Calculated properties

1. SiO2 (P6322), -1.6% uniaxial strain parallel to [11-20]: SevenNet-l3i5 (machine-learned potential) (remark: doubtful: this method may have relaxed the cell to another structure than the given one) ΔE vs. the undeformed cell 0.439 meV per atom, tension-positive uniaxial stress -0.611 GPa